one-shot HSE06 on r2SCAN+rVV10 orbitals and geometries gives a free-standing (010) film of 12 cation layers cut from polar orthorhombic (Pca21) ZrO2 (polar axis c, bare) (remark: not checked against measurements; the k-mesh can miss a band edge) a VBM depth below the mean vacuum level of the two faces of 8.12 eV, an electron affinity χ (two-surface average) of 2.85 eV and a calculated band gap (counting any surface states) of 5.27 eV.

r2SCAN+rVV10 predicts that a freestanding (110)-oriented HfO2 thin film 8 cation layers thick, cut from the ferroelectric orthorhombic Pca2_1 phase (polar axis [001], H2O-covered surfaces (4 H2O/36 Å² each)) (remark: not checked against measurements; some molecules are loosely bound and turn easily; sensitive to the arrangement of H; the k-mesh can miss a band edge) has a VBM depth below the mean vacuum level of the two faces of 6.79 eV, an electron affinity χ (two-surface average) of 1.72 eV and a calculated band gap (counting any surface states) of 5.07 eV.

HSE06 on r2SCAN+rVV10 geometries gives a freestanding (100)-oriented Hf0.5Zr0.5O2 thin film 6 cation layers thick, cut from the ferroelectric orthorhombic Pca2_1 phase ([001] polar axis, layer-by-layer Hf/Zr ordering, adsorbate-free (2×1) cell) (remark: not checked against measurements; the k-mesh can miss a band edge) an ionization energy at the positive polar face of 8.20 eV, an IE of the P⁻ face of 8.97 eV, an E_vac − E_CBM at the positive polar face of 3.10 eV, an EA (negative polar face) of 3.87 eV and a calculated band gap (counting any surface states) of 5.10 eV.